Calculated properties

Calculations on the gas-phase reaction RhI → Rh + I with ωB97M-V//PBE0-D3(BJ) (remark: not checked against measurements; unsure, as CCSD(T) disagrees; spin-orbit coupling is treated only roughly; spin-contaminated; a ground state's spin is unsure) yield a bond dissociation enthalpy, ΔH_298 of 260.2 kJ mol⁻¹, a Gibbs free energy of reaction at 298 K and 1 bar of 232 kJ mol⁻¹, a Gibbs free energy of reaction at 500 K and 1 bar of 214 kJ mol⁻¹ and a Gibbs free energy of reaction at 700 K and 1 bar of 195 kJ mol⁻¹.